Simulation summary

PBEsol+DMFT gives Mn2Ag2AlS6(010) [C2/m] (15.2 Å thick film) a calculated energy gap of 0.00 eV.
r2SCAN+rVV10 predicts that ordered PtGe0.5Sn0.5 [Pmmn] has a calculated energy gap of 0.00 eV.
HISS predicts that ordered W0.6Mo0.4S2 [Cm] has a calculated energy gap of 1.54 eV.
N12 predicts that a (0001) film of Fe2Co3 (about 8 Å thick ({111} on the underlying cubic axes)) has a calculated energy gap of 0.00 eV.
HSE06 predicts that the (001) surface of CrPd4 [I4/m] (7.7 Å film) (remark: not the ground state) has a calculated energy gap of 0.00 eV.
r2SCAN predicts that cesium vanadium trioxide(010) [Pbcm] (18.2 Å thick film) has a calculated energy gap of 3.24 eV. In experiments on bulk CsVO3 (Pbcm), the optical gap is 3.37 eV (powder, indirect transition, Tauc plot).
HISS gives the (100) surface of SrAgCu [I-4m2] (4.3 Å film) a calculated energy gap of 0.00 eV.
PBEsol predicts that α-quartz GeO2 [P3221] has a calculated energy gap of 3.37 eV. Experiment gives it a band gap of 6.6 eV (hexagonal, quartz type).